Computed values

Ge2BiSb3Te8 (Cm), sheet, 1 layer by r2SCAN+rVV10 → calculated band gap 0.58 eV
MgCd₂S₂Se (P3m1), P(S) (site 4 of 4), doped with 25% phosphorus by PBEsol → calculated widest band gap in the vicinity of the Fermi level 0.372 eV, calculated E_LUMO − E_HOMO 0.000 eV
CdHgZnS3 (Imm2), (010) surface, 4.0 Å film by PET-OMAD-S+D3(BJ) (machine-learned potential) → surface energy 0.53 J/m^2
ordered Ga₀.₅Al₀.₅N (P3m1), C(N) (next to 3 Al and 1 Ga), 1 out of 18 by AM05 (remark: doubtful: it includes the strain energy of another functional's geometry) → ΔE_sub 4.98 eV
InSbSeTe₂ (R3m), neutral Te(In), 35-atom host supercell by PBE+D3(BJ) → average nearest-neighbor outward relaxation at the defect site 0.076 angstrom, maximum change in position of a host atom 0.101 angstrom
rock-salt gallium mononitride (001) surface (Fm3̄m), d_slab = 12.8 Å by HSE06 → calculated Eg^dir 2.709 eV [expt.: bulk GaN (wurtzite, P63mc): band gap 3.39 eV (298 K)]
disilver monofluoride (112̄0) surface (P3̄m1), d_slab = 4.3 Å by PBE+D4 → electronic density of states near the Fermi level (within about 0.2 eV) 0.247 states/eV per atom
La4Mg3Zn (Im-3m), neutral Mg vacancy, 32-atom cell by r2SCAN → electronic density of states near the Fermi level (within about 0.4 eV) 1.006 states/eV per atom